At the RPBE on rescaled r2SCAN geometries level, the Cu_Ru + H_i defect complex in Ru (P6_3/mmc) (supercell of 96 sites, pair distance 3.56 Å, 2 shared host neighbours, H with 6 neighbouring Ru) (remark: not checked against measurements) shows a binding energy (positive if they attract) of -0.003 eV.

At the r2SCAN level, a Zn atom (bonded to 4 O; 3.71 Å from the defect) at an O vacancy with one H 3.6 Å away (charge -1; as H on metal; the missing O was bonded to 2 In and 2 Zn; the metals nearest to the vacant site are In at 1.8 Å, In at 2.1 Å, Zn at 2.3 Å, Zn at 2.4 Å and In at 3.5 Å) in amorphous In-Ga-Zn-O (In:Ga:Zn = 1:1:4) (remark: such values missed their lab check; a learned potential made the glass; it may ionize in a larger cell; metals trap two of the electrons, and in HSE06 such forms are almost never as stable as charge +1) shows a quadrupole coupling C_Q of ⁶⁷Zn of 27.6 MHz and a field-gradient asymmetry η of 0.51.

At the HSE06 level, the Hf-Nb pair (Hf_{Zr}–Nb_{Zr}) in monoclinic ZrO2 (P2_1/c) (charge -1, spin 1, about C1 symmetry, nucleus: Zr with 7 O at 2.07 to 2.26 Å, 3.43 Å from the atom with the most spin) (remark: hardly checked against measurements for such a metal; the isotropic part is numerically unsure by about 3 MHz; the isotropic part lacks core polarization) shows a principal ⁹¹Zr hyperfine value (smallest in size) of -3.04 MHz, a principal ⁹¹Zr hyperfine value (middle in size) of -3.53 MHz and a principal ⁹¹Zr hyperfine value (largest in size) of -3.81 MHz.

At the transition-state theory on PBEsol level, a single W adatom at a type-A step edge (square microfacet) of Rh(111) (remark: the same calculation in r2SCAN+rVV10 missed its lab check on barriers; the adatom is metastable, as it's lower once it enters or rearranges the surface; the prefactor is assumed, and may be tenfold off) shows a rate per path of descending the step by exchange (25 °C) of 3.5e+08 s⁻¹, a rate per path of descending the step by exchange (100 °C) of 2.2e+09 s⁻¹, a rate per path of descending the step by exchange (250 °C) of 1.7e+10 s⁻¹ and a rate per path of descending the step by exchange (400 °C) of 5.3e+10 s⁻¹.